Calculated properties

Hf(MeCp)2Me(OMe) adsorbed on TiN(111), with a full layer of O in the places of the next N, intact molecule, surface coverage 0.68 nm^-2 by r²SCAN+rVV10 (remark: an idealized termination; a bond of the surface opens) -> E$_{def}$(surface) 1.49 eV, adsorbate contribution to the deformation energy 0.55 eV, interaction energy of the deformed adsorbate and surface -3.77 eV, nonlocal dispersion component of E$_{ads}$ -0.65 eV
Sn(NMe2)4 adsorbed on bare RuAl(110), intact molecule, surface coverage 1.00 nm^-2 by r²SCAN+rVV10 (remark: partly dissociated, with a bond stretched by over 18%; at best metastable, as a reacted form is lower in r2SCAN+rVV10) -> E$_{def}$(surface) 0.68 eV, adsorbate contribution to the deformation energy 3.08 eV, interaction energy of the deformed adsorbate and surface -7.06 eV, nonlocal dispersion component of E$_{ads}$ -1.27 eV
SiH$_2$I$_2$ on hydroxylated α-quartz SiO$_2$(0001) with 9.7 geminal (Q2) silanols per nm², intact molecule, surface coverage 0.70 nm^-2 by r²SCAN+rVV10 -> E$_{def}$(surface) 0.01 eV, adsorbate contribution to the deformation energy 0.00 eV, interaction energy of the deformed adsorbate and surface -0.47 eV, nonlocal dispersion component of E$_{ads}$ -0.30 eV, zero-point energy change upon adsorption (ΔZPE) 0.01 eV, highest harmonic wavenumber of the adsorbate 2265 1/cm
HF adsorbed on the clean m-WO$_3$(001) surface, intact molecule, surface coverage 0.92 nm^-2 by r²SCAN+rVV10 -> E$_{def}$(surface) 0.28 eV, adsorbate contribution to the deformation energy 0.10 eV, interaction energy of the deformed adsorbate and surface -1.23 eV, nonlocal dispersion component of E$_{ads}$ -0.15 eV, zero-point energy change upon adsorption (ΔZPE) 0.07 eV, highest harmonic wavenumber of the adsorbate 2779 1/cm
N$_2$H$_4$ adsorbed on the clean m-HfO$_2$($\bar{1}$11) surface, intact molecule, surface coverage 0.76 nm^-2 by r²SCAN+rVV10 -> E$_{def}$(surface) 0.51 eV, adsorbate contribution to the deformation energy 0.13 eV, interaction energy of the deformed adsorbate and surface -2.73 eV, nonlocal dispersion component of E$_{ads}$ -0.30 eV, zero-point energy change upon adsorption (ΔZPE) 0.12 eV, highest harmonic wavenumber of the adsorbate 3494 1/cm
benzotriazole adsorbed on fluorinated α-Al2O3(0001), with 15.3 bridging F per nm², coverage 0.73 per nm², intact by r²SCAN+rVV10 -> E$_{def}$(surface) 0.01 eV, adsorbate contribution to the deformation energy 0.00 eV, interaction energy of the deformed adsorbate and surface -0.56 eV, nonlocal dispersion component of E$_{ads}$ -0.39 eV
atomic F adsorbed on Pt(111), with a quarter layer of O in fcc hollows (2×2), coverage of 0.94 nm⁻² by r²SCAN+rVV10 (remark: the program warned about an electronic state) -> E$_{def}$(surface) 0.02 eV, interaction energy of the deformed adsorbate and surface -3.03 eV, nonlocal dispersion component of E$_{ads}$ -0.10 eV, zero-point energy change upon adsorption (ΔZPE) 0.04 eV, highest harmonic wavenumber of the adsorbate 506 1/cm
AlHMe2 adsorbed on Ru(0001), with a full layer of H in fcc hollows, intact molecule, surface coverage 0.99 nm^-2 by r²SCAN+rVV10 (remark: a bond of the surface opens) -> E$_{def}$(surface) 0.59 eV, adsorbate contribution to the deformation energy 0.99 eV, interaction energy of the deformed adsorbate and surface -2.83 eV, nonlocal dispersion component of E$_{ads}$ -0.40 eV
monatomic N adsorbed on bare (100)-oriented silicon with p(2×2) dimer buckling, coverage of 0.85 nm⁻² by r²SCAN+rVV10 -> E$_{def}$(surface) 0.93 eV, interaction energy of the deformed adsorbate and surface -6.20 eV, nonlocal dispersion component of E$_{ads}$ -0.07 eV, zero-point energy change upon adsorption (ΔZPE) 0.10 eV, highest harmonic wavenumber of the adsorbate 1107 1/cm
CHF$_3$ on Ir(111) precovered with 0.25 ML O in fcc sites, (2×2) cell, intact molecule, surface coverage 0.98 nm^-2 by r²SCAN+rVV10 -> E$_{def}$(surface) 0.00 eV, adsorbate contribution to the deformation energy 0.01 eV, interaction energy of the deformed adsorbate and surface -0.36 eV, nonlocal dispersion component of E$_{ads}$ -0.22 eV, zero-point energy change upon adsorption (ΔZPE) 0.01 eV, highest harmonic wavenumber of the adsorbate 3118 1/cm
SiH(NMe2)3 adsorbed on hydroxylated monoclinic ZrO2(-111), with 4.5 bridging OH per nm², intact molecule, surface coverage 0.75 nm^-2 by r²SCAN+rVV10 (remark: a bond of the surface opens) -> E$_{def}$(surface) 0.60 eV, adsorbate contribution to the deformation energy 0.74 eV, interaction energy of the deformed adsorbate and surface -2.67 eV, nonlocal dispersion component of E$_{ads}$ -0.76 eV
Pt(MeCp)Me3 adsorbed on bare Rh(111), coverage 1.01 per nm², intact by r²SCAN+rVV10 (remark: partly dissociated, with a bond stretched by over 18%) -> E$_{def}$(surface) 0.56 eV, adsorbate contribution to the deformation energy 4.86 eV, interaction energy of the deformed adsorbate and surface -7.87 eV, nonlocal dispersion component of E$_{ads}$ -1.22 eV
acetylacetone (enol) adsorbed on Ge(100)-(2×1), with one OH and one H on each dimer, and every OH on the same side of the row, intact molecule, surface coverage 0.78 nm^-2 by r²SCAN+rVV10 -> E$_{def}$(surface) 0.07 eV, adsorbate contribution to the deformation energy 0.02 eV, interaction energy of the deformed adsorbate and surface -0.79 eV, nonlocal dispersion component of E$_{ads}$ -0.28 eV
clean alpha-phase MoO$_3$(010) substrate after SiH$_4$ adsorption, intact molecule, surface coverage 0.77 nm^-2 by r²SCAN+rVV10 (remark: at best metastable, as a reacted form is lower in r2SCAN+rVV10) -> E$_{def}$(surface) 0.01 eV, adsorbate contribution to the deformation energy 0.00 eV, interaction energy of the deformed adsorbate and surface -0.21 eV, nonlocal dispersion component of E$_{ads}$ -0.14 eV, zero-point energy change upon adsorption (ΔZPE) 0.04 eV, highest harmonic wavenumber of the adsorbate 2250 1/cm
Zr(NEtMe)4 adsorbed on Si0.5Ge0.5(100)-(2×1), with one H on each dimer atom, intact molecule, surface coverage 0.41 nm^-2 by r²SCAN+rVV10 (remark: one random arrangement of the alloy) -> E$_{def}$(surface) 0.01 eV, adsorbate contribution to the deformation energy 0.05 eV, interaction energy of the deformed adsorbate and surface -0.81 eV, nonlocal dispersion component of E$_{ads}$ -0.63 eV
SiMe3(NMe2) adsorbed on diamond(100)-(2×1), with one H on each dimer atom, intact molecule, surface coverage 0.99 nm^-2 by r²SCAN+rVV10 -> E$_{def}$(surface) 0.00 eV, adsorbate contribution to the deformation energy 0.01 eV, interaction energy of the deformed adsorbate and surface -0.53 eV, nonlocal dispersion component of E$_{ads}$ -0.43 eV
BCl3 adsorbed on bare θ-TaN(0001), ending in Ta, coverage 1.12 per nm², intact by r²SCAN+rVV10 (remark: the surface is metastable, as it has a lower form; at best metastable, as a reacted form is lower in r2SCAN+rVV10) -> E$_{def}$(surface) 0.22 eV, adsorbate contribution to the deformation energy 2.11 eV, interaction energy of the deformed adsorbate and surface -5.17 eV, nonlocal dispersion component of E$_{ads}$ -0.51 eV, zero-point energy change upon adsorption (ΔZPE) -0.01 eV, highest harmonic wavenumber of the adsorbate 566 1/cm
Ti(OiPr)4 adsorbed on Mo(110), with half a layer of O in threefold hollows (2×1), coverage 0.55 per nm², intact by r²SCAN+rVV10 (remark: at best metastable, as a reacted form is lower in r2SCAN+rVV10) -> E$_{def}$(surface) 0.60 eV, adsorbate contribution to the deformation energy 1.46 eV, interaction energy of the deformed adsorbate and surface -4.67 eV, nonlocal dispersion component of E$_{ads}$ -1.38 eV
SiH2(NHtBu)2 adsorbed on β-Si3N4(0001) with 6.0 F and 6.0 NH per nm², intact molecule, surface coverage 0.67 nm^-2 by r²SCAN+rVV10 -> E$_{def}$(surface) 0.02 eV, adsorbate contribution to the deformation energy 0.03 eV, interaction energy of the deformed adsorbate and surface -0.76 eV, nonlocal dispersion component of E$_{ads}$ -0.51 eV
acetylacetone (enol) adsorbed on GaN(0001), with OH on three in four of the top Ga atoms and H2O on the rest, intact molecule, surface coverage 0.95 nm^-2 by r²SCAN+rVV10 (remark: the slab has an unscreened polarization field; the surface is metastable, as it has a lower form) -> E$_{def}$(surface) 0.06 eV, adsorbate contribution to the deformation energy 0.01 eV, interaction energy of the deformed adsorbate and surface -0.78 eV, nonlocal dispersion component of E$_{ads}$ -0.36 eV
SiH2(NHtBu)2 adsorbed on bare anatase TiO2(101), coverage 0.52 per nm², intact by r²SCAN+rVV10 (remark: at best metastable, as a reacted form is lower in r2SCAN+rVV10) -> E$_{def}$(surface) 0.53 eV, adsorbate contribution to the deformation energy 1.06 eV, interaction energy of the deformed adsorbate and surface -3.10 eV, nonlocal dispersion component of E$_{ads}$ -0.77 eV
TMA precursor adsorbed on bare Ta(110), intact molecule, surface coverage 0.81 nm^-2 by r²SCAN+rVV10 (remark: at best metastable, as a reacted form is lower in r2SCAN+rVV10) -> E$_{def}$(surface) 0.55 eV, adsorbate contribution to the deformation energy 1.65 eV, interaction energy of the deformed adsorbate and surface -4.34 eV, nonlocal dispersion component of E$_{ads}$ -0.46 eV
MoF6 adsorbed on a free monolayer of MoS2, with one top S in 16 missing, coverage 0.72 per nm², intact by r²SCAN+rVV10 (remark: the gap nearly closes, so it's sensitive to the cell and method) -> E$_{def}$(surface) 0.00 eV, adsorbate contribution to the deformation energy 0.01 eV, interaction energy of the deformed adsorbate and surface -0.39 eV, nonlocal dispersion component of E$_{ads}$ -0.27 eV
adsorption structure of Si$_2$H$_6$ on bare, non-hydroxylated β-Ga$_2$O$_3$(010), intact molecule, surface coverage 0.73 nm^-2 by r²SCAN+rVV10 (remark: the surface is metastable, as it has a lower form; at best metastable, as a reacted form is lower in r2SCAN+rVV10) -> E$_{def}$(surface) 0.17 eV, adsorbate contribution to the deformation energy 0.15 eV, interaction energy of the deformed adsorbate and surface -1.40 eV, nonlocal dispersion component of E$_{ads}$ -0.31 eV